Formula, Space group, Functional, Result
cesium rubidium indium bromide (CsRbIn2Br8), "I-4, #82", r²SCAN+rVV10, ⟨q_Bader⟩(Cs) 0.85 e; ⟨q_Bader⟩(Rb) 0.87 e; ⟨q_Bader⟩(In) 1.49 e; ⟨q_Bader⟩(Br) -0.59 e
strontium nickel rhodium arsenide (SrNiRhAs2), "P4/nmm, #129", r2SCAN, ⟨q_Bader⟩(Sr) 1.38 e; ⟨q_Bader⟩(Ni) -0.14 e; ⟨q_Bader⟩(Rh) -0.33 e; ⟨q_Bader⟩(As) -0.46 e
Ta2Rh5Ga intermetallic, "Pbam, #55", r2SCAN, ⟨q_Bader⟩(Ta) 1.57 e; ⟨q_Bader⟩(Rh) -0.72 e; ⟨q_Bader⟩(Ga) 0.46 e
K3Mg2SbO6, "C2/m, #12", r2SCAN, ⟨q_Bader⟩(K) 0.82 e; ⟨q_Bader⟩(Mg) 1.75 e; ⟨q_Bader⟩(Sb) 2.94 e; ⟨q_Bader⟩(O) -1.48 e
cesium platinum iodide (Cs2PtI4), "I4/mmm, #139", r²SCAN+rVV10, ⟨q_Bader⟩(Cs) 0.82 e; ⟨q_Bader⟩(Pt) -0.04 e; ⟨q_Bader⟩(I) -0.40 e
Hf4NiZn intermetallic, "P4/mcc, #124", r2SCAN, ⟨q_Bader⟩(Hf) 0.72 e; ⟨q_Bader⟩(Ni) -1.62 e; ⟨q_Bader⟩(Zn) -1.26 e
AcIrAsO, "P4/nmm, #129", r2SCAN, ⟨q_Bader⟩(Ac) 2.12 e; ⟨q_Bader⟩(Ir) -0.48 e; ⟨q_Bader⟩(As) -0.21 e; ⟨q_Bader⟩(O) -1.44 e
lanthanum zirconium sulfide (LaZr4S8), "R-3m, #166", r2SCAN, ⟨q_Bader⟩(La) 1.89 e; ⟨q_Bader⟩(Zr) 2.02 e; ⟨q_Bader⟩(S) -1.25 e
nickel rhodium germanide (Ni3RhGe2), "Pmc2_1, #26", r2SCAN, ⟨q_Bader⟩(Ni) -0.03 e; ⟨q_Bader⟩(Rh) -0.31 e; ⟨q_Bader⟩(Ge) 0.20 e
C2H12N2O7P2, P-1, r²SCAN+rVV10, ⟨q_Bader⟩(C) 0.30 e; ⟨q_Bader⟩(H) 0.40 e; ⟨q_Bader⟩(P) 3.86 e; ⟨q_Bader⟩(O) -1.54 e; ⟨q_Bader⟩(N) -1.17 e
zirconium copper antimonide (Zr6CuSb2), "P-62m, #189", r2SCAN, ⟨q_Bader⟩(Zr) 0.96 e; ⟨q_Bader⟩(Cu) -2.03 e; ⟨q_Bader⟩(Sb) -1.87 e
cesium indium bromide (CsIn2Br4), "C2, #5", r²SCAN+rVV10, ⟨q_Bader⟩(Cs) 0.84 e; ⟨q_Bader⟩(In) 0.89 e; ⟨q_Bader⟩(Br) -0.66 e
RbK2PuI6, R3, r²SCAN+U, ⟨q_Bader⟩(Rb) 0.84 e; ⟨q_Bader⟩(K) 0.85 e; ⟨q_Bader⟩(Pu) 1.83 e; ⟨q_Bader⟩(I) -0.73 e
La2VN3, C2/c, r2SCAN, ⟨q_Bader⟩(La) 1.71 e; ⟨q_Bader⟩(V) 1.55 e; ⟨q_Bader⟩(N) -1.66 e
manganese uranium nitride (MnU2N3), "Immm, #71", r2SCAN, ⟨q_Bader⟩(Mn) 0.89 e; ⟨q_Bader⟩(U) 2.00 e; ⟨q_Bader⟩(N) -1.63 e
SrIr2Zn intermetallic, "R-3m, #166", r2SCAN, ⟨q_Bader⟩(Sr) 1.43 e; ⟨q_Bader⟩(Ir) -0.86 e; ⟨q_Bader⟩(Zn) 0.29 e
praseodymium osmium germanide (Pr3Os4Ge13), "Pm-3n, #223", r2SCAN, ⟨q_Bader⟩(Pr) 1.61 e; ⟨q_Bader⟩(Os) -0.93 e; ⟨q_Bader⟩(Ge) -0.08 e
lithium tantalum oxide (LiTa4O8), "Cm, #8", r2SCAN, ⟨q_Bader⟩(Li) 0.93 e; ⟨q_Bader⟩(Ta) 2.34 e; ⟨q_Bader⟩(O) -1.29 e
Ca2AgGa2 intermetallic, "P4/mbm, #127", r2SCAN, ⟨q_Bader⟩(Ca) 1.34 e; ⟨q_Bader⟩(Ag) -0.81 e; ⟨q_Bader⟩(Ga) -0.93 e
Co3Ni12Pt intermetallic, "P4/mmm, #123", r2SCAN, ⟨q_Bader⟩(Co) 0.23 e; ⟨q_Bader⟩(Ni) 0.00 e; ⟨q_Bader⟩(Pt) -0.69 e
C22H18N2O4, "P-1, #2", r²SCAN+rVV10, ⟨q_Bader⟩(C) 0.23 e; ⟨q_Bader⟩(H) 0.14 e; ⟨q_Bader⟩(O) -1.24 e; ⟨q_Bader⟩(N) -1.33 e
ordered TiGe0.125Si0.875, "P-1, #2", r2SCAN, ⟨q_Bader⟩(Ti) 1.26 e; ⟨q_Bader⟩(Ge) -1.29 e; ⟨q_Bader⟩(Si) -1.25 e
potassium copper niobium selenide (KCu2NbSe4), "Ama2, #40", r²SCAN+rVV10, ⟨q_Bader⟩(K) 0.86 e; ⟨q_Bader⟩(Cu) 0.34 e; ⟨q_Bader⟩(Nb) 1.58 e; ⟨q_Bader⟩(Se) -0.78 e
thallium mercury manganese chloride (TlHgMnCl5), "C2/c, #15", r²SCAN+U+rVV10, ⟨q_Bader⟩(Tl) 0.78 e; ⟨q_Bader⟩(Hg) 0.97 e; ⟨q_Bader⟩(Mn) 1.41 e; ⟨q_Bader⟩(Cl) -0.63 e
Ti6Si2P, "P-62m, #189", r2SCAN, ⟨q_Bader⟩(Ti) 1.06 e; ⟨q_Bader⟩(Si) -2.04 e; ⟨q_Bader⟩(P) -2.29 e
ScRuB4, Cmmm, r2SCAN, ⟨q_Bader⟩(Sc) 1.72 e; ⟨q_Bader⟩(Ru) 0.02 e; ⟨q_Bader⟩(B) -0.43 e
ordered AlSb0.25As0.75, "P-43m, #215", r²SCAN+rVV10, ⟨q_Bader⟩(Al) 2.02 e; ⟨q_Bader⟩(Sb) -1.92 e; ⟨q_Bader⟩(As) -2.05 e
K2Zr(IO3)6, "R-3, #148", r2SCAN, ⟨q_Bader⟩(K) 0.90 e; ⟨q_Bader⟩(Zr) 2.75 e; ⟨q_Bader⟩(I) 2.71 e; ⟨q_Bader⟩(O) -1.16 e
rubidium bromide (Rb6Br5), "C2/m, #12", r²SCAN+rVV10, ⟨q_Bader⟩(Rb) 0.79 e; ⟨q_Bader⟩(Br) -0.86 e
Ca7IrN6, Ibam, r2SCAN, ⟨q_Bader⟩(Ca) 1.40 e; ⟨q_Bader⟩(Ir) 0.67 e; ⟨q_Bader⟩(N) -1.74 e
lanthanum scandium germanide (La3ScGe2), "Immm, #71", r2SCAN, ⟨q_Bader⟩(La) 1.05 e; ⟨q_Bader⟩(Sc) 0.95 e; ⟨q_Bader⟩(Ge) -2.06 e
nickel aluminum phosphide (Ni8AlP2), "Immm, #71", r2SCAN, ⟨q_Bader⟩(Ni) -0.17 e; ⟨q_Bader⟩(Al) 2.07 e; ⟨q_Bader⟩(P) -0.37 e